DFT results

Compound; Space group; Functional; Result; experiment
InAg2GeS4; I-4, No. 82; r²SCAN; resistivity times mean free path along worst axis 74.5 ×10⁻¹⁶ Ω m²; -
W2InK3O9; P-3m1, No. 164; r²SCAN; "electron mass (in the ab plane) 0.85 m_e; electron mass (along c) 1.9 m_e"; -
C10H13BiI2O2; C2/c, No. 15; r2SCAN shifted to the HSE06 gap with spin–orbit coupling; "refractive index at 589 nm (at 42° from a) 1.92; refractive index at 589 nm (along b) 2.00; refractive index at 589 nm (at 16° from c) 2.34"; -
Ag3K3As2; R-3m, No. 166; r2SCAN+rVV10; calculated least direct gap 1.29 eV; -
Sn4Pd6Ca; P-6m2, No. 187; r²SCAN; states at the Fermi level 0.30 per eV per atom; -
ZnRuCoTi; F-43m, No. 216; r²SCAN; "nearest neighbours (Co–Zn) 2.57 Å; nearest neighbours (Ti–Co) 2.57 Å; nearest neighbours (Ti–Ru) 2.57 Å"; -
K2OsO2Cl4; I4/mmm; r2SCAN shifted to the HSE06 gap; "refractive index at long wavelengths 1.87; electronic permittivity 3.49; refractive index at 589 nm 1.93; birefringence at long wavelengths 0.227; birefringence at 589 nm 0.273; Abbe number 20"; refractive index = 1.757 (tetragonal, single crystal, at 589.3 nm, in the basal plane)
NpLiCsS3; Cmcm, No. 63; r2SCAN+rVV10; volume 27 Å³/atom; -
Pt2TlSe3; P-3m1, No. 164; r²SCAN; "mean Bader charge (Tl) 0.57 e; mean Bader charge (Pt) -0.01 e; mean Bader charge (Se) -0.19 e"; -
C14H11LiO4; P-1, No. 2; r2SCAN+rVV10; mean electron mass 2.30 m_e; -
Ti6Ba2O11N2; Cm, No. 8; r²SCAN; distance to the next valence band 0.15 eV; -
ordered Ga0.5Al1.5O3; P-1, No. 2; r²SCAN; distance to the next valence band 0.34 eV; -